DFT results

r2SCAN+rVV10 gives Ag1 Ra1 Te3 Y1 [Cmcm, no. 63] an average Bader charge of Ag of 0.00 e, an average Bader charge of Ra of 1.45 e, an average Bader charge of Y of 1.88 e and an average Bader charge of Te of -1.11 e.
r²SCAN gives Ti2Ta5Nb [I4/mmm] an average Bader charge of Ti of 0.97 e, an average Bader charge of Ta of -0.38 e and an average Bader charge of Nb of -0.02 e.
r2SCAN+U gives Br9 Ce2 Na4 [P-3c1, no. 165] an average Bader charge of Na of 0.88 e, an average Bader charge of Ce of 1.80 e and an average Bader charge of Br of -0.79 e.
r²SCAN gives Ta2NbRh9 [P4/mmm] an average Bader charge of Ta of 1.59 e, an average Bader charge of Nb of 1.50 e and an average Bader charge of Rh of -0.52 e.
r²SCAN predicts that Mg3Ni2Ga2 [Pbcm] has an average Bader charge of Mg of 1.55 e, an average Bader charge of Ni of -1.36 e and an average Bader charge of Ga of -0.97 e.
r2SCAN+rVV10 gives Ag3 Br6 Cl2 Ru1 [C2/m, no. 12] an average Bader charge of Ag of 0.65 e, an average Bader charge of Ru of 1.06 e, an average Bader charge of Br of -0.34 e and an average Bader charge of Cl of -0.50 e.
r²SCAN gives Au5 Bi1 Cu1 [P4/mmm, no. 123] an average Bader charge of Cu of 0.44 e, an average Bader charge of Au of -0.21 e and an average Bader charge of Bi of 0.63 e.
r²SCAN gives Ac1 O6 Te1 Tl1 [P-31c, no. 163] an average Bader charge of Tl of 1.66 e, an average Bader charge of Ac of 2.43 e, an average Bader charge of Te of 3.42 e and an average Bader charge of O of -1.25 e.
r²SCAN gives Ag1 F1 Se1 Sr1 [P4/nmm, no. 129] an average Bader charge of Ag of 0.24 e, an average Bader charge of Sr of 1.63 e, an average Bader charge of Se of -1.01 e and an average Bader charge of F of -0.87 e.
r²SCAN predicts that Mg3 Pd4 Sn1 [I4/mmm, no. 139] has an average Bader charge of Mg of 1.60 e, an average Bader charge of Pd of -1.29 e and an average Bader charge of Sn of 0.37 e.
r²SCAN predicts that Al1 Fe2 Mn1 [Immm, no. 71] has an average Bader charge of Fe of -0.46 e, an average Bader charge of Mn of -0.20 e and an average Bader charge of Al of 1.11 e.
r²SCAN gives Nb1 Ru1 [Pmma, no. 51] an average Bader charge of Nb of 1.13 e and an average Bader charge of Ru of -1.13 e.